Calculated properties

crystal  symmetry  system  method  remark  result
BaGa2O4  Cmc2_1  electron carriers  r2SCAN with spin–orbit coupling  -  thermoelectric power at 600 K and a carrier density of 1e+18 cm⁻³ -458 uV/K; thermoelectric power at 600 K and a carrier density of 1e+19 cm⁻³ -264 uV/K; thermoelectric power at 600 K and a carrier density of 1e+20 cm⁻³ -100 uV/K
half-Heusler ScNiSb  F-43m  hole carriers  r2SCAN with spin–orbit coupling  The undoped crystal's own electrons and holes change the coefficient by 10 μV/K or more up to 10¹⁹ per cm³ at 600 K and up to 10²⁰ at 900 K, and the second set's often at heavier doping and lower temperature too. Those values hang on the gap, and on giving electrons and holes the same relaxation time. HSE06 gives these bands a gap of 0.35 eV  thermoelectric power at 600 K and a carrier density of 1e+18 cm⁻³ 80 uV/K; thermoelectric power at 600 K and a carrier density of 1e+19 cm⁻³ 256 uV/K; thermoelectric power at 600 K and a carrier density of 1e+20 cm⁻³ 217 uV/K; thermoelectric power at 600 K and a carrier density of 1e+21 cm⁻³ 74 uV/K
Zn3In2S6  P3m1  electron carriers  r2SCAN with spin–orbit coupling  The undoped crystal's own electrons and holes change the coefficient by 10 μV/K or more up to 10¹⁸ per cm³ at 600 K and up to 10¹⁹ at 900 K, and the second set's often at heavier doping and lower temperature too. Those values hang on the gap, and on giving electrons and holes the same relaxation time. r2SCAN usually makes a gap too narrow. HSE06 gives these bands a gap of 0.74 eV  thermoelectric power at 600 K and a carrier density of 1e+18 cm⁻³ -228 uV/K; thermoelectric power at 600 K and a carrier density of 1e+19 cm⁻³ -191 uV/K; thermoelectric power at 600 K and a carrier density of 1e+20 cm⁻³ -72 uV/K
Ca2TiO4  Pnma  electron carriers  r2SCAN with spin–orbit coupling  -  thermoelectric power at 600 K and a carrier density of 1e+18 cm⁻³ -600 uV/K; thermoelectric power at 600 K and a carrier density of 1e+19 cm⁻³ -403 uV/K; thermoelectric power at 600 K and a carrier density of 1e+20 cm⁻³ -213 uV/K; thermoelectric power at 600 K and a carrier density of 1e+21 cm⁻³ -71 uV/K
Te2O3F2  P-1  holes  r2SCAN with spin–orbit coupling  -  thermoelectric power at 600 K and a carrier density of 1e+18 cm⁻³ 761 uV/K; thermoelectric power at 600 K and a carrier density of 1e+19 cm⁻³ 563 uV/K; thermoelectric power at 600 K and a carrier density of 1e+20 cm⁻³ 365 uV/K; thermoelectric power at 600 K and a carrier density of 1e+21 cm⁻³ 170 uV/K
BaYCuSeS2  Cmcm  electron carriers  r2SCAN with spin–orbit coupling  -  thermoelectric power at 600 K and a carrier density of 1e+18 cm⁻³ -545 uV/K; thermoelectric power at 600 K and a carrier density of 1e+19 cm⁻³ -348 uV/K; thermoelectric power at 600 K and a carrier density of 1e+20 cm⁻³ -163 uV/K; thermoelectric power at 600 K and a carrier density of 1e+21 cm⁻³ -46 uV/K
HfTiS6  Pm  electron carriers  HSE06 with spin–orbit coupling  -  thermoelectric power at 600 K and a carrier density of 1e+18 cm⁻³ -618 uV/K; thermoelectric power at 600 K and a carrier density of 1e+19 cm⁻³ -420 uV/K; thermoelectric power at 600 K and a carrier density of 1e+20 cm⁻³ -225 uV/K; thermoelectric power at 600 K and a carrier density of 1e+21 cm⁻³ -67 uV/K
BaSrO2  P4/mmm  electron carriers  r2SCAN with spin–orbit coupling  -  thermoelectric power at 600 K and a carrier density of 1e+18 cm⁻³ -606 uV/K; thermoelectric power at 600 K and a carrier density of 1e+19 cm⁻³ -408 uV/K; thermoelectric power at 600 K and a carrier density of 1e+20 cm⁻³ -218 uV/K; thermoelectric power at 600 K and a carrier density of 1e+21 cm⁻³ -71 uV/K